{"formula": "magnesium zirconate", "sg": "R3c", "xc": "HSE06's gap, shifted by Allen-Heine-Cardona theory (r2SCAN) and a learned potential's expansion (of a structure that only it relaxed)", "renormalized bandgap at 300 K with phonons from r²SCAN [eV]": 5.57}
{"formula": "MgAs2", "sg": "I4122", "xc": "HSE06's gap, shifted by Allen-Heine-Cardona theory (r2SCAN) and a learned potential's expansion (of a structure that only it relaxed)", "renormalized bandgap at 300 K with phonons from r²SCAN [eV]": 1.35}